DFT results

According to r2SCAN, the (100) surface of Mg2Zr3N5 (C2/m) has a work function Φ of 2.48 eV. According to PBEsol, Re₃B₄(101̄0) surface (P6₃/mmc) has a work function Φ of 5.01 eV. At the r2SCAN level, the (111) surface of IrAl2 (Fm-3m) shows a work function Φ of 4.27 eV. At the PBEsol level, UTh₃C₄(201) surface (Cmmm) shows a work function Φ of 2.59 eV. According to r2SCAN, B33 PtZr(131) surface has a work function Φ of 3.77 eV. At the r2SCAN level, kappa-carbide AlCo₃C(111) surface shows a work function Φ of 4.98 eV. According to r2SCAN, PdW₂Ta(001) surface (P4/nmm) has a work function Φ of 4.94 eV. According to r2SCAN, the (210) surface of Hf2Sn (Pnma) has a work function Φ of 4.24 eV. At the r2SCAN level, CoMn₂V₄Si(011̄8) surface (R3̄m) shows a work function Φ of 4.40 eV. According to r2SCAN, SnHfRh₂(111) surface (I4/mmm) has a work function Φ of 4.18 eV. At the r2SCAN level, long-period superstructure epsilon-SnCu₃(010) surface shows a work function Φ of 4.55 eV. At the r2SCAN+rVV10 level, the (310) surface of PtTlSb (F-43m) shows a work function Φ of 4.15 eV. According to r2SCAN, ZnPd₂Si(101) surface (P2₁) has a work function Φ of 4.59 eV. According to r2SCAN, the (111) surface of YHfIr2 (Fm-3m) has a work function Φ of 2.85 eV. According to r2SCAN, Tc₃W₂(001) surface (P4₂/mnm) has a work function Φ of 4.67 eV. According to r2SCAN, Al₅Nb₆Zr(112̄1) surface (P6/mmm) has a work function Φ of 4.13 eV. According to r2SCAN, the (321) surface of Nb6PdAu (Pm-3) has a work function Φ of 3.93 eV. According to r2SCAN, Pt₅MoSi(111) surface (P4/mmm) has a work function Φ of 5.10 eV. At the r2SCAN level, Ir₈Ta₅Ti₃Li₃Si₈(112̄0) surface (R3m) shows a work function Φ of 3.99 eV. At the r2SCAN level, eta2-AlCu(101̄) surface (C2/m) shows a work function Φ of 4.41 eV. According to r2SCAN, Ti₄HfN₅(112) surface (I4/mmm) has a work function Φ of 2.54 eV. According to r2SCAN, AlAuPd₂(110) surface (P4/mmm) has a work function Φ of 4.80 eV. At the r2SCAN level, the (0001) surface of Yb4ZrN4 (R-3m) shows a work function Φ of 3.70 eV. At the r2SCAN level, InTiB(010) surface (Cmcm) shows a work function Φ of 3.70 eV.